Calculated properties

| Crystal | Case | Method | Remark | Total electron-impact ionization cross section Q_ion(70 eV) [Å²] | Total electron-impact ionization cross section Q_ion(100 eV) [Å²] | Total electron-impact ionization cross section Q_ion(200 eV) [Å²] | Total electron-impact ionization cross section Q_ion(500 eV) [Å²] | Total electron-impact ionization cross section Q_ion(1000 eV) [Å²] |
|---|---|---|---|---|---|---|---|---|
| gaseous W(O)Me2 | name: dimethyloxotungsten | binary-encounter-Bethe (BEB) theory on Hartree-Fock orbitals with an ωB97M-V threshold | not checked against measurements; Hartree-Fock's electronic state may differ from DFT's; a ground state's spin is unsure | 12.2 | 12.0 | 9.62 | 5.72 | 3.48 |